DFT results

Formula  Space group  Case  Functional  Remark  Result
amorphous In-Ga-Zn oxide (In:Ga:Zn = 2:3:1)  -  O atom (neighbours Ga at 1.96 Å (which has 5 O), In at 2.05 Å (5 O), In at 2.09 Å (6 O)), defect-free, quenched sample 2  r2SCAN meta-GGA  not checked against measurements; a learned potential made the glass  O 1s binding energy shift in the initial-state approximation, relative to the O mean in the pristine film -0.67 eV
Si(100)-(2×1) slab fully F-capped at the dimers, one F per dimer atom  -  etch step (*Si)GeF3 + *Si-F → *Si + *Si + GeF4(g) (GeF4 leaving, with a neighbour's F; once the site has reacted with 2 F2; Ge in place of the reacting Si atom), 1.18 nm² cell  r2SCAN+rVV10  not checked against measurements  ΔE_rxn (to adsorbed products) 2.00 eV
interstitial molecular O2 in amorphous gallium zinc oxide (Ga:Zn = 2:1)  -  at a site beside a void where it rests at charge 0 as a triplet O2 molecule, with O bonded to Zn at 2.34 Å, and O bonded to no metal  HSE06 hybrid DFT  a learned potential made the glass; not checked against measurements, and a related check on crystals missed; one site in one model; includes a lasting rearrangement of the glass  effective electron correlation energy (U) 0.50 eV
the gas-phase dissociative ionization e⁻ + MoCp2(NH2)2 → MoCp2(NH2)⁺ + NH2 + 2 e⁻  -  -  B2GP-PLYP-D3(BJ)//ωB97X-D3(BJ)  not checked against measurements  Eth (thermochemical, 0 K) 7.15 eV
Ge(100)-(2×1), with one H on each dimer atom  -  reaction Ge-H* + HfCl4 → Ge-Cl* + HfHCl3 (ligand's swap with surface hydrogen), 1.28 nm² cell  transition-state theory on ωB97M-V//r2SCAN+rVV10  not checked against measurements; the products lie above the transition state  log10(k/s⁻¹) from the adsorbed state at 300 °C 0.4; log10(k/s⁻¹) from the adsorbed state at 400 °C 2.2
fragmentation of an isolated SiF(OH) molecule into SiF⁻ and OH upon electron attachment  -  -  PBE0-D3(BJ)//ωB97X-D3(BJ)  not checked against measurements  Eth (thermochemical, 0 K) 4.37 eV
Ru(C5H5)2 crystal  -  molecular crystal, space group Pnma, 4 formula units per primitive cell  r2SCAN+rVV10//rev-vdW-DF2  the same calculation in rev-vdW-DF2 missed its lab check on differences between like compounds  sublimation energy at 0 K without ZPE 96.9 kJ mol⁻¹; ΔH_sub(298 K) 90.7 kJ mol⁻¹
the transition state of the gas-phase abstraction Ru(dmpd)2 + CH3 → Ru(CH3C(CH2)CHC(CH2)CH2)(dmpd) + CH4  -  doublet path; dmpd: 2,4-dimethylpentadienyl  ωB97X-D3(BJ)  -  distance between the C and H atoms of the bond being broken 1.29 Å; breaking-bond C-H MBO 0.56; C-H distance (forming bond) 1.41 Å; Mayer bond order of the forming C-H bond 0.49
two-atom system of uncharged O and Ga in free space  -  lowest electronic state found, relative to the separate atoms  scalar-relativistic Hartree-Fock  not checked against measurements  potential energy of interaction with the atoms 1.5 Å apart -0.435 eV
Ru(0001) (clean surface)  -  O atom (bonded to C and Hf) of intact adsorbed Hf(OMe)4, coverage 0.99 per nm²  r2SCAN+rVV10  -  O–C bond length 1.40 Å; O–Hf bond length 1.92 Å; z coordinate relative to the highest non-hydrogen atom of the slab without adsorbate 3.9 Å
Al(N(CH3)2)2Cp adsorbed on Al-terminated γ-TiAl(110)  -  -  rev-vdW-DF2  this method missed its lab check  formation energy referenced to the free CpAl(N(CH3)2)2 molecule -2.64 eV; formation energy ΔEf with respect to solid aluminum and gaseous CH4, NH3 and H2 6.59 eV
α-quartz SiO2  P3221  C on O's site next to interstitial Li, charge 0, C1 symmetry, local vibrational mode: the 2nd highest of 2 found about its light atoms, in a phonon gap  HSE06 at r2SCAN's lattice  its lab check passed, but had no case like this; further local modes may be missing; may lie within the host's longitudinal optical band  harmonic wavenumber ν̃ 906 1/cm